ZrMoRu (space group I4mm) was studied in HSE06 (remark: doubtful: it includes the strain energy of another functional's geometry), where its formation energy per atom equals -0.1 eV atom⁻¹.
Within PET-OMat-S (machine-learned potential), CaBeSbH (space group P3m1) is found to have a formation energy per atom of -0.6 eV atom⁻¹.
Within PET-OMAD-S+D3(BJ) (machine-learned potential), RbInPH (space group P6_3mc) is found to have a formation energy per atom of -0.3 eV atom⁻¹.
VWRhAu (space group Pmmm) was studied in LDA, where its formation energy per atom equals -0.1 eV atom⁻¹.
Within PBEsol, Y2AuIn (space group P4/mmm) is found to have a formation energy per atom of -0.7 eV atom⁻¹.
MgCd2S2Se (space group I-4m2) was studied in LDA, where its formation energy per atom equals -0.9 eV atom⁻¹.
NaSrAlH6 (space group F-43m) was studied in HSE06, where its formation energy per atom equals -0.3 eV atom⁻¹.
Within PBEsol, B5N4Sb (space group I-4) is found to have a formation energy per atom of -0.2 eV atom⁻¹.